Calculated properties

Formula, Space group, System, Theory, Remark, Result
CoRu3Hf4, No. 47, (001) plane strained biaxially by +0.5%, PET-OMat-S (machine-learned potential), -, average volume per atom 16.9 Å³/atom
Ag4Pd4Mg, No. 139, "+3% equibiaxial strain in (110), other strain components zero", r2SCAN, -, electronic DOS in a window of about ±0.2 eV centered on the Fermi energy 0.325 states/eV per atom; elastic strain energy 22.00 meV/atom; direction-averaged in-plane stress σ_ip (positive for tension) 6.767 GPa
YAg5, C2/m, on the lattice of ScAg5, SevenNet-0 (machine-learned potential), -, incompressibility 112 GPa
Lu3O, No. 193, (10-10) plane strained biaxially by -1.6%, PET-OMat-S (machine-learned potential), -, elastic strain energy 4.554 meV/atom; direction-averaged in-plane stress σ_ip (positive for tension) -2.184 GPa
HgSrBaGe, No. 216, -, PET-OMAD-S (machine-learned potential), -, formation energy per atom -0.56 eV atom⁻¹
SnZr2HfTe8, No. 10, -, rVV10, -, formation energy per atom -0.61 eV atom⁻¹
Mo2Cr3C2, C2/m, -1.2% uniaxial strain along [100], r2SCAN, "doubtful: the average over energy may be far from the value at the Fermi level itself, and can even change the other way", electronic DOS in a window of about ±0.2 eV centered on the Fermi energy 0.683 states/eV per atom
PdUAs2, No. 129, -, r2SCAN, doubtful, elastic constant C44 56.41 GPa; Poisson's ratio (Voigt–Reuss–Hill average) 0.320; v_L (polycrystal) 3.958 km/s; transverse wave speed c_T in a polycrystalline solid 2.035 km/s; Θ_D (elastic) 252.8 K
4Hc-TaSe2, -, -, LDA, doubtful: it includes the strain energy of another functional's geometry, formation energy per atom -0.83 eV atom⁻¹
Al2PtIrMg4, No. 187, P = 2 GPa, PBEsol, -, average volume per atom 17.1 Å³/atom
MnN, No. 139, -, LDA, -, total magnetic moment per atom 0.00 μ_B/atom
HfMo3V2N6, P3m1, -, vdW-DF2, -, electronic DOS in a window of about ±0.4 eV centered on the Fermi energy 0.531 states/eV per atom
Hg2Au2Pb3Sb4, No. 164, -, PET-OMAD-S (machine-learned potential), without LO-TO splitting, top zone-centre optical mode 113 1/cm
In2Ga2Sb3As, Pm, -, r²SCAN+D3(BJ), -, formation energy per atom -0.23 eV atom⁻¹
BiEu2Sb2, No. 71, -, PET-OMat-S (machine-learned potential), without LO-TO splitting, top zone-centre optical mode 133 1/cm
NiSeBr, C2/m, -, HLE16, doubtful: the gap is so narrow that the bands may be inverted, hole effective mass (harmonic mean over directions) 0.641 m₀